DFT results

compound; case; theory; mean W-W bond length between it and the surface before the kick [Å]; mean tungsten-oxygen bond length to the surface before the kick [Å]; Bader charge on the kicked W atom before the kick [e]; mean Bader charge ⟨q_O⟩ of its bonding partners before the recoil [e]; mean Bader charge ⟨q_W⟩ of its bonding partners before the recoil [e]
initially clean W(110) with 7.1 O atoms added per nm²; recoil ejection of W from the surface, kick along the outward normal to the W atom, which has 10 W-W and 2 W-O bonds to the surface and lies 1.15 Å below the highest atom, 0.85 nm² cell at 0 K; DFT (r2SCAN); 2.91; 2.06; 0.57; -1.04; 0.27